SrTi₂B₂O₇ (space group R32, No. 155), -1.5% [112̄0] uniaxial strain by DFT-PBEsol -> atomic volume 16 Å³/atom
cubic double perovskite Cs₂NaBiF₆ by DFT-PBEsol -> wavenumber of the lowest-lying optical phonon at the Brillouin zone centre (negative if imaginary) 46.96 cm⁻¹